DFT-r2SCAN predicts that the (010) surface of Nb3Ru [Cmcm] (9.0 Å film) has a γ_surf of 2.55 J m-2.
DFT-r2SCAN predicts that the (110) face of Mo3W [Fm-3m] (6.7 Å film) has a γ_surf of 3.26 J m-2.